DFT results

monoclinic C$_{4}$H$_{10}$N$_{8}$O$_{8}$ (P2$_{1}$/c, monoclinic)
functional: r2SCAN+rVV10 shifted to the HSE06 gap
n$_{a}$(589 nm): 1.63
n (E ∥ b, λ = 589 nm): 1.78
index of refraction at 589 nm for light polarized perpendicular to the ab-plane: 1.87

orthorhombic Sr$_{2}$BaAs$_{4}$ (Fdd2, orthorhombic)
functional: r2SCAN+rVV10
hole effective mass along a: 1.2 m₀
hole effective mass along the c axis: 1.8 m₀
hole eff. mass (b direction): 5.8 m₀

monoclinic Mo$_{7}$Hf$_{2}$Dy$_{2}$O$_{28}$ (C2/c, monoclinic)
functional: r²SCAN
5d-projected electron count per Dy site in the occupied bands: 1.1
DOS-weighted average of E − E$_{VBM}$ over occupied Dy 5d states: -3.17 eV
5d-projected electron count per Hf site in the occupied bands: 1.6
DOS-weighted average of E − E$_{VBM}$ over occupied Hf 5d states: -3.53 eV
4d-projected electron count per Mo site in the occupied bands: 3.4
DOS-weighted average of E − E$_{VBM}$ over occupied Mo 4d states: -3.94 eV

orthorhombic La$_{3}$SbSe$_{2}$ (Immm, orthorhombic)
functional: r2SCAN+rVV10
plasma energy: 4.31 eV
√⟨v_F²⟩: 6.65 ×10⁵ m/s
ρ$_{0}$ × λ: 17.9 ×10⁻¹⁶ Ω m²
lowest free-carrier plasma energy: 4.11 eV
largest intraband plasma frequency: 4.53 eV
electrical resistivity times electron mean free path (ρ·λ) for transport along the best axis: 16.9 ×10⁻¹⁶ Ω m²

cubic MnRb$_{2}$I$_{6}$ (Fm$\bar{3}$m, cubic)
functional: HSE
calculated band gap: 0.00 eV

CsSrMn2Br8 (P-3)
functional: r2SCAN+U+rVV10
calculated E$_{g}$ (insulating spin channel): 4.78 eV

orthorhombic Y$_{3}$As$_{2}$S (Immm, orthorhombic)
functional: r²SCAN
ΔE$_{f}$: -2.01 eV/atom

tetragonal CrAcSrO$_{4}$ (I4mm, tetragonal)
functional: r2SCAN+U
E above hull: 0.0 meV per atom
volumetric mass density: 7.37 g/cm³
ΔE$_{f}$ with SOC: -3.156 eV/atom

cubic GaNiFeTi (F$\bar{4}$3m, cubic)
functional: r²SCAN
DOS at the Fermi level: 0.43 per eV per atom

trigonal PdCuAsO$_{6}$ (P$\bar{3}$1c, trigonal)
functional: r²SCAN
normalized volume derivative of the magnetic moment, (V/M)(dM/dV): 0.10
bulk modulus of elasticity: 162 GPa

Tm2O3 (Ia-3)
functional: r²SCAN
energy offset between the first and second valence bands: 0.00 eV

tetragonal Ga$_{4}$PtRh (P4/mmm, tetragonal)
functional: r²SCAN
electronic density of states N(E$_{F}$) with SO coupling: 0.39 per eV per atom

monoclinic AuAg$_{2}$La$_{8}$ (C2/m, monoclinic)
functional: r²SCAN
electric field gradient V$_{zz}$ at Ag: 9.97 ×10²¹ V/m²
η of the EFG at Ag: 0.49

trigonal LaPbTlBr$_{6}$ (P$\bar{3}$1c, trigonal)
functional: r2SCAN shifted to the HSE06 gap with spin–orbit coupling
n$_{o}$(589 nm): 2.07
refractive index at 589 nm for light polarized along c: 2.01

2D layered perovskite caesium antimony iodide
functional: r2SCAN+rVV10
energy offset between the first and second valence bands: 0.49 eV

tetragonal Ce$_{2}$SrPN$_{5}$ (I4/mcm, tetragonal)
functional: r²SCAN
2p-projected electron count per N site in the occupied bands: 4.1
DOS-weighted average of E − E$_{VBM}$ over occupied N 2p states: -2.69 eV

HfAgGe2 (P4/nmm)
functional: r²SCAN
d$_{NN}$(Ag–Ag): 2.72 Å
d$_{NN}$(Ge–Ge): 2.72 Å
Ag–Ge nearest-neighbor distance: 2.76 Å
Hf–Ge nearest-neighbor distance: 2.80 Å

tetragonal TlAgAt$_{2}$ (I4/mcm, tetragonal)
functional: r2SCAN+rVV10 shifted to the HSE06 gap
n$_{o}$(589 nm): 3.09
refractive index at 589 nm for light polarized along c: 3.14

monoclinic Zn$_{3}$Rh$_{2}$Ba$_{2}$ (C2/m, monoclinic)
functional: r²SCAN
spectral width of the indefinite-permittivity range: 0.00 eV
⟨ε$_{2}$^inter⟩ (800–2500 nm): 35

Sr3AgAl4 (Pmmn)
functional: r²SCAN
(ρλ)_max (worst transport axis): 227 ×10⁻¹⁶ Ω m²

Hf2Co12Si7 (P-6)
functional: r²SCAN
remark: metallic, and in good metals electrons carry most of the heat
K/G: 2.16
compressional wave velocity: 6.40 km s⁻¹
speed of sound (transverse waves): 3.42 km s⁻¹
average elastic wave velocity v$_{m}$: 3.82 km s⁻¹
Debye characteristic temperature: 500 K
minimum lattice thermal conductivity: 1.4 W/(m K)

trigonal FeRbTeO$_{6}$ (P312, trigonal)
functional: r2SCAN+U
4p-projected electron count per Rb site in the occupied bands: 6.0
DOS-weighted average of E − E$_{VBM}$ over occupied Rb 4p states: -7.51 eV
3d-projected electron count per Fe site in the occupied bands: 5.6
DOS-weighted average of E − E$_{VBM}$ over occupied Fe 3d states: -4.87 eV
5s-projected electron count per Te site in the occupied bands: 0.7
DOS-weighted average of E − E$_{VBM}$ over occupied Te 5s states: -8.69 eV

orthorhombic GaIrY (Pnma, orthorhombic)
functional: r²SCAN
volume per atom: 18.9 Å^3/atom

tetragonal TlLiPo (P4/nmm, tetragonal)
functional: r2SCAN+rVV10
electron effective mass: 0.24 m₀